crystal	space group	system	method	remark	result
Mg14GaSn	Amm2, no. 38	neutral native Mg interstitial, 32-atom supercell, elemental reference states	PBEsol	-	energy of formation 1.26 eV
PtNi2CuAl4	Pmmm	Fe substituting for Ni (site 2 of 2), 1 in 8	PBEsol	-	DOS near EF (about ±0.4 eV) 0.357 states/eV per atom; spin polarization around the Fermi energy 0.00 %; total spin moment per cell 0.716 μB; highest spin moment of any atom 0.703 μB
NaMnBi	P4/nmm, no. 129	Ge-for-Bi substitution, substituted fraction x = 1/8	HSE06	doubtful	total spin moment per cell 0.000 μB; highest spin moment of any atom 4.287 μB
YCuSi	P6_3/mmc, no. 194	neutral native Y interstitial, calculated in a cell of 24 atoms	r2SCAN	-	maximum host-atom displacement 1.065 Å
Ba2CaAl2P4	C2/m, no. 12	-	HSE06	-	calculated band gap 1.07 eV
TiRu2Al	P4/mmm	neutral Al-on-Ti antisite, 32-atom cell	r2SCAN	-	avg. 1NN radial relaxation around the defect (+ outward, − inward) -0.003 Å; maximum host-atom displacement 0.040 Å
SrCaAuAg	F-43m, no. 216	(110) facet, t_film = 7.9 Å	PBEsol	-	surface energy σ 0.61 J/m2
UFe4Sn2	P42/mnm	(100) surface, 10.6 Å film	LDA	doubtful: it includes the strain energy of another functional's geometry	surface energy σ 1.02 J/m2